DFT results

Formula, System, Functional, Remark, Result
non-crystalline In–Ga–Zn oxide with [In]:[Ga]:[Zn] = 2:1:3, "O atom (bonded to 4 In and 1 Zn; 3.00 Å from the defect) at an O vacancy with one H 2.2 Å away (charge -1; as H on metal; the missing O was bonded to 1 Ga and 2 Zn; the metals nearest to the vacant site are In at 1.6 Å, In at 1.8 Å, Ga at 2.5 Å, Zn at 2.6 Å and Zn at 3.2 Å)", r²SCAN, "not checked against measurements; a learned potential made the glass; the structure isn't a minimum in HSE06; metals trap two of the electrons, and in HSE06 such forms are almost never as stable as charge +1; includes a lasting rearrangement of the glass; without the cell's charged background, about 0.2 eV higher per unit of positive charge; with the core hole its sign may differ", "initial-state contribution to the O 1s binding energy shift from the average over O atoms in the defect-free film 0.25 eV; ΔEB(O 1s, initial state) with respect to the same site in the defect-free cell 0.05 eV"
amorphous InGaO_x (In/Ga = 2/1), "O atom (neighbours Ga at 2.02 Å (which has 5 O), Ga at 2.02 Å (5 O), In at 2.11 Å (5 O), In at 2.36 Å (6 O); 3.03 Å from the defect) at an O vacancy (charge 0; the missing O was bonded to 2 In and 2 Ga; nearest metals In at 1.8 Å, Ga at 1.8 Å, In at 2.1 Å, Ga at 2.3 Å and Ga at 3.7 Å)", r²SCAN, not checked against measurements; a learned potential made the glass; with the core hole its sign may differ, "initial-state contribution to the O 1s binding energy shift from the average over O atoms in the defect-free film 0.16 eV; ΔEB(O 1s, initial state) with respect to the same site in the defect-free cell 0.63 eV"
amorphous In-Zn oxide (In:Zn = 1:1), "O atom (bonded to 1 In and 3 Zn; 3.04 Å from the defect) at an O vacancy (charge +2; the missing O was bonded to 2 In and 2 Zn; nearest metals Zn at 2.1 Å, Zn at 2.2 Å, In at 2.3 Å, In at 2.8 Å and In at 3.3 Å)", r²SCAN, "not checked against measurements; a learned potential made the glass; without the cell's charged background, about 0.2 eV higher per unit of positive charge; with the core hole its sign may differ", "initial-state contribution to the O 1s binding energy shift from the average over O atoms in the defect-free film 0.40 eV; ΔEB(O 1s, initial state) with respect to the same site in the defect-free cell 0.14 eV"
non-crystalline In–Ga–Zn oxide with [In]:[Ga]:[Zn] = 1:1:4, "O atom (bonded to 1 Ga and 3 Zn; 3.24 Å from the defect) at an O vacancy (charge 0; the missing O was bonded to 4 Zn; nearest metals Zn at 1.6 Å, Zn at 1.7 Å, Zn at 1.8 Å, Zn at 1.8 Å and Ga at 3.5 Å)", r²SCAN, not checked against measurements; a learned potential made the glass; with the core hole its sign may differ, "initial-state contribution to the O 1s binding energy shift from the average over O atoms in the defect-free film -0.01 eV; ΔEB(O 1s, initial state) with respect to the same site in the defect-free cell -0.01 eV"
amorphous GaZnO_x (Ga/Zn = 2/1), "O atom (bonded to 2 Ga and 1 Zn; 3.08 Å from the defect) at an O vacancy holding two H (charge +2; as one H on metal and a hydroxyl; the missing O was bonded to 2 Ga and 1 Zn; nearest metals Zn at 1.7 Å, Ga at 1.8 Å, Ga at 3.1 Å, Ga at 3.3 Å and Ga at 3.3 Å)", r²SCAN, "not checked against measurements; a learned potential made the glass; includes a lasting rearrangement of the glass; without the cell's charged background, about 0.2 eV higher per unit of positive charge; with the core hole its sign may differ", "initial-state contribution to the O 1s binding energy shift from the average over O atoms in the defect-free film -0.28 eV; ΔEB(O 1s, initial state) with respect to the same site in the defect-free cell -0.15 eV"
non-crystalline In–Ga–Zn oxide with [In]:[Ga]:[Zn] = 1:1:2, "O atom (neighbours Ga at 1.94 Å (which has 4 O), Zn at 2.00 Å (4 O), Zn at 2.02 Å (3 O), Zn at 2.04 Å (4 O); 2.5 Å from the defect) at an O vacancy (charge 0; the missing O was bonded to 2 In and 2 Zn; nearest metals Zn at 1.6 Å, In at 1.9 Å, In at 2.4 Å, Zn at 2.6 Å and Ga at 3.3 Å)", r²SCAN, not checked against measurements; a learned potential made the glass; with the core hole its sign may differ, "initial-state contribution to the O 1s binding energy shift from the average over O atoms in the defect-free film 0.84 eV; ΔEB(O 1s, initial state) with respect to the same site in the defect-free cell 0.39 eV"
amorphous InZnO_x (In/Zn = 5/1), "O atom (bonded to 4 In; 3.87 Å from the defect) at interstitial H (charge -1; as a hydroxyl; nearest metals Zn at 2.5 Å, Zn at 2.6 Å, In at 2.7 Å, In at 2.7 Å and In at 2.8 Å)", r²SCAN, "not checked against measurements; a learned potential made the glass; it may ionize in a larger cell; metals trap two of the electrons, and in HSE06 such forms are almost never as stable as charge +1; without the cell's charged background, about 0.2 eV higher per unit of positive charge; with the core hole its sign may differ", "initial-state contribution to the O 1s binding energy shift from the average over O atoms in the defect-free film 0.10 eV; ΔEB(O 1s, initial state) with respect to the same site in the defect-free cell 0.00 eV"
non-crystalline In–Ga–Zn oxide with [In]:[Ga]:[Zn] = 3:1:1, "O atom (neighbours Zn at 1.93 Å (which has 4 O), In at 2.10 Å (5 O), In at 2.18 Å (6 O), In at 2.22 Å (6 O)), defect-free, melt-quenched sample 5", r²SCAN, not checked against measurements; a learned potential made the glass, initial-state contribution to the O 1s binding energy shift from the average over O atoms in the defect-free film 0.25 eV
amorphous In-Zn oxide (In:Zn = 1:2), "O atom (bonded to 2 In and 2 Zn; to 3 In and 1 Zn without the defect; 2.25 Å from the defect) at an O vacancy holding one H (charge +1; as H on metal; the missing O was bonded to 1 In and 3 Zn; nearest metals Zn at 1.7 Å, Zn at 2.0 Å, Zn at 2.3 Å, In at 2.8 Å and In at 3.1 Å)", r²SCAN, "not checked against measurements; a learned potential made the glass; includes a lasting rearrangement of the glass; without the cell's charged background, about 0.2 eV higher per unit of positive charge; with the core hole its sign may differ", "initial-state contribution to the O 1s binding energy shift from the average over O atoms in the defect-free film -0.19 eV; ΔEB(O 1s, initial state) with respect to the same site in the defect-free cell 0.22 eV"
amorphous GaZnO_x (Ga/Zn = 1/2), "O atom (bonded to 4 Zn; 2.97 Å from the defect) at an O vacancy (charge 0; the missing O was bonded to 1 Ga and 2 Zn; nearest metals Zn at 1.6 Å, Zn at 1.6 Å, Ga at 1.6 Å, Zn at 3.3 Å and Zn at 3.4 Å)", r²SCAN, not checked against measurements; a learned potential made the glass; with the core hole its sign may differ, "initial-state contribution to the O 1s binding energy shift from the average over O atoms in the defect-free film -0.01 eV; ΔEB(O 1s, initial state) with respect to the same site in the defect-free cell -0.25 eV"
amorphous In-Ga oxide (In:Ga = 1:5), "O atom (bonded to 1 In and 2 Ga; 2.89 Å from the defect) at an O vacancy holding two H (charge 0; as two H on metals; the missing O was bonded to 3 Ga; nearest metals Ga at 1.9 Å, Ga at 2.0 Å, Ga at 2.1 Å, Ga at 3.7 Å and Ga at 3.9 Å)", r²SCAN, not checked against measurements; a learned potential made the glass; with the core hole its sign may differ, "initial-state contribution to the O 1s binding energy shift from the average over O atoms in the defect-free film 0.51 eV; ΔEB(O 1s, initial state) with respect to the same site in the defect-free cell 0.17 eV"
In2O3 (amorphous), "O atom (bonded to 4 In; 2.98 Å from the defect) at an O vacancy (charge 0; the missing O was bonded to 4 In; nearest metals In at 2.0 Å, In at 2.1 Å, In at 2.3 Å, In at 2.8 Å and In at 3.4 Å)", r²SCAN, not checked against measurements; a learned potential made the glass; the structure isn't a minimum in HSE06; it may ionize in a larger cell; with the core hole its sign may differ, "initial-state contribution to the O 1s binding energy shift from the average over O atoms in the defect-free film 0.33 eV; ΔEB(O 1s, initial state) with respect to the same site in the defect-free cell 0.32 eV"
amorphous In-Ga-Zn oxide (In:Ga:Zn = 2:3:1), "O atom (bonded to 2 In and 1 Ga; 3.39 Å from the defect) at an O vacancy holding one H (charge +1; as H on metal; the missing O was bonded to 1 In and 2 Ga; nearest metals Ga at 1.8 Å, In at 2.2 Å, Ga at 2.5 Å, Ga at 3.4 Å and Ga at 3.8 Å)", r²SCAN, "not checked against measurements; a learned potential made the glass; without the cell's charged background, about 0.2 eV higher per unit of positive charge; with the core hole its sign may differ", "initial-state contribution to the O 1s binding energy shift from the average over O atoms in the defect-free film 0.14 eV; ΔEB(O 1s, initial state) with respect to the same site in the defect-free cell -0.16 eV"
amorphous In-Zn oxide (In:Zn = 2:1), "O atom (bonded to 4 In; 3.13 Å from the defect) at an O vacancy (charge 0; the missing O was bonded to 3 In; nearest metals In at 1.3 Å, In at 1.7 Å, In at 3.4 Å, Zn at 3.5 Å and In at 3.5 Å)", r²SCAN, not checked against measurements; a learned potential made the glass; the structure isn't a minimum in HSE06; it may ionize in a larger cell; includes a lasting rearrangement of the glass; with the core hole its sign may differ, "initial-state contribution to the O 1s binding energy shift from the average over O atoms in the defect-free film -0.04 eV; ΔEB(O 1s, initial state) with respect to the same site in the defect-free cell -0.23 eV"
low-density a-InGaZnO4 model with ρ = 5.24 g·cm⁻³, "O atom (bonded to 1 In, 2 Ga and 1 Zn; to 2 Ga and 1 Zn without the defect; 3.17 Å from the defect) at an O vacancy holding one H (charge -1; as H on metal; the missing O was bonded to 2 In and 1 Zn; nearest metals In at 1.5 Å, In at 1.8 Å, Zn at 2.1 Å, Ga at 3.3 Å and Zn at 3.5 Å)", r²SCAN, "not checked against measurements; a learned potential made the glass; it may ionize in a larger cell; metals trap two of the electrons, and in HSE06 such forms are almost never as stable as charge +1; without the cell's charged background, about 0.2 eV higher per unit of positive charge; with the core hole its sign may differ", "initial-state contribution to the O 1s binding energy shift from the average over O atoms in the defect-free film 0.32 eV; ΔEB(O 1s, initial state) with respect to the same site in the defect-free cell 0.04 eV"
amorphous InGaO_x (In/Ga = 1/2), "O atom (bonded to 2 In and 2 Ga; 3.90 Å from the defect) at interstitial H (charge +1; as a hydroxyl; nearest metals Ga at 2.6 Å, Ga at 2.6 Å, Ga at 2.7 Å, Ga at 3.1 Å and In at 3.3 Å)", r²SCAN, "not checked against measurements; a learned potential made the glass; includes a lasting rearrangement of the glass; without the cell's charged background, about 0.2 eV higher per unit of positive charge; with the core hole its sign may differ", "initial-state contribution to the O 1s binding energy shift from the average over O atoms in the defect-free film 0.31 eV; ΔEB(O 1s, initial state) with respect to the same site in the defect-free cell 0.07 eV"